{"compound": "orthorhombic Mg2InSbN4", "space_group": "Pmn2_1", "method": "r²SCAN", "mass per unit volume [g/cm³]": 5.09, "E_compound − E_competing phases [meV atom⁻¹]": 7, "E_coh per atom [eV per atom]": 3.89}
{"compound": "cubic double perovskite Ba2MgWO6", "method": "r²SCAN", "mass per unit volume [g/cm³]": 7.20, "E_compound − E_competing phases [meV atom⁻¹]": -54, "E_coh per atom [eV per atom]": 6.09}
{"compound": "orthorhombic YNi4Si(221) surface", "space_group": "Cmmm", "system": "spin-paired calculation", "method": "r²SCAN", "surface energy γ [J/m^2]": 2.05}
{"compound": "orthorhombic Ti2Ga5(131) surface", "space_group": "Cmcm", "method": "r²SCAN", "remark": "perhaps lowered by a distortion", "surface energy γ [J/m^2]": 1.42}
{"compound": "Sr3TeO6", "space_group": "P21/c", "method": "r2SCAN+U, scaled to measurement", "Mn²⁺ emission energy (r2SCAN+U) [eV]": 2.32}
{"compound": "orthorhombic Hf2ZrN4", "space_group": "Cmcm", "method": "derived from HSE06, and from the study of doping limits (r2SCAN, against HSE06's band edges)", "separation of the n-type and p-type Fermi-level pinning energies [eV]": 1.85}
{"compound": "PmMg2Ir", "space_group": "Cmcm", "method": "r²SCAN", "elastic shear modulus [GPa]": 33, "Young modulus [GPa]": 87}
{"compound": "triclinic Ca16Cr15TaO48", "space_group": "P-1", "method": "r2SCAN+U", "largest local moment [μB]": 2.24, "net magnetization [T]": 0.04, "energy change from FM to the most stable non-FM ordering [meV per magnetic atom]": -12}
{"compound": "tetragonal Cd4BeTe5", "space_group": "I-4m2", "method": "r2SCAN+rVV10", "mass per unit volume [g/cm³]": 5.68, "E_compound − E_competing phases [meV atom⁻¹]": 39, "E_coh per atom [eV per atom]": 2.62}
{"compound": "monoclinic Ba2Sn3O8", "space_group": "C2/m", "method": "r2SCANh", "calculated band gap [eV]": 3.73}
{"compound": "monoclinic Cu2HgSiTe2Se2", "space_group": "C2", "system": "interstitial Li atom", "method": "the study of a defect (r2SCAN+rVV10, against HSE06's band edges)", "ΔEf of the defect at midgap under optimal growth conditions for its formation [eV]": 0.88, "interstitial formation energy at mid-gap (elemental reference) [eV]": -1.06}
{"compound": "triclinic Sc5Se7", "space_group": "P-1", "method": "r2SCAN+rVV10", "fully quasi-harmonic mean linear thermal expansivity at room temperature computed with r2SCAN [×10⁻⁶ K⁻¹]": 12.8, "absolute ratio of negative- to positive-Grüneisen mode contributions to thermal expansion at room temperature, calculated with r²SCAN [%]": 0.00}
{"compound": "tetragonal Ba2ZrSe2S2(001) surface", "space_group": "I4/mmm", "method": "r2SCAN+rVV10", "ionization potential [eV]": 4.94}
{"compound": "tetragonal ZnV2O4", "space_group": "I4_1/a", "method": "r2SCAN+U", "mass per unit volume [g/cm³]": 5.16, "E_compound − E_competing phases [meV atom⁻¹]": -46, "measured": "ZnV2O4 (Fd-3m): density 5100 kg/m³, or 5.1 g/cm³"}
{"compound": "orthorhombic CaReB4", "space_group": "Cmmm", "method": "r²SCAN", "magnetic moment [μ_B/atom]": 0.00}
{"compound": "orthorhombic Ba2AsS3I(011) surface", "space_group": "Pnma", "method": "r2SCAN+rVV10", "surface energy γ [J/m^2]": 0.46}
{"compound": "YSc7Al24N32", "space_group": "Cmm2", "method": "r2SCANh", "magnetic moment [μ_B/atom]": 0.00}
{"compound": "PtSO4", "space_group": "C2/c", "system": "(100) surface", "method": "r²SCAN", "surface energy γ [J/m^2]": 0.49}
{"compound": "Zr3N2", "space_group": "R-3c", "system": "dilute Ni solute", "method": "r²SCAN", "E_sol(Ni) [eV]": 1.11, "enthalpy of dissolution per Ni atom at saturation [eV]": 1.98, "change in crystal volume on incorporating a single nickel impurity [Å^3]": 13.0}
{"compound": "orthorhombic KAgTe", "space_group": "Pnma", "system": "neutral missing Te atom", "method": "r2SCAN+rVV10", "vacancy-induced change in total magnetic moment [μB]": 0.00}
{"compound": "rhombohedral CaZn7(O2)8", "space_group": "R-3", "method": "r2SCANh", "formation enthalpy [eV per atom]": -1.03}
{"compound": "Ni5Si", "space_group": "Cmmm", "method": "r²SCAN", "magnetic moment [μ_B/atom]": 0.31}
{"compound": "YMn2O5", "space_group": "Pbam", "method": "r2SCAN+U", "magnetic moment [μ_B/atom]": 0.00}
{"compound": "monoclinic Ca2Fe2N3", "space_group": "C2/m", "system": "neutral missing N atom", "method": "r²SCAN", "vacancy-induced change in total magnetic moment [μB]": 1}